Simulation summary

r2SCAN+rVV10 predicts that the removal of one surface atom as H2O(g) on bixbyite-type In₂O₃(111) prehydroxylated with 3.4 OH/nm² in bridge sites, after uptake of 4.5 HCl/nm² (cell area 1.78 nm²) (remark: not checked against measurements; a rebuilt layer, which a real surface needn't reach; an upper bound) has a removal energy at the easiest site found, with any ligands taken from the surface of 0.86 eV.